Computed values

At the r²SCAN+rVV10 with HSE06 band edges level, the NiAl (110)/CaO (110) interface shows an electron barrier height of 1.82 eV.

According to r²SCAN+rVV10 with HSE06 band edges, Pbcn MgTe2O5(001) on P4/ncc Sr3SiO5(100) has a VBM of MgTe2O5 relative to Sr3SiO5 of 0.78 eV and a CBM of MgTe2O5 relative to Sr3SiO5 of -1.56 eV.

At the r²SCAN level, a crystalline IrNb electrode on ZrO2 (remark: a learned potential made the glass; this method failed its lab check) shows an effective work function of 4.078 eV.

According to r²SCAN+rVV10 with HSE06 band edges, a MnAl (201) (P4/mmm) contact on Ta3N5 (001) (Cmcm) (remark: this method failed a lab check: a barrier's change between two metals on one substrate) has an electron barrier height of 0.16 eV and a hole barrier height of 2.08 eV.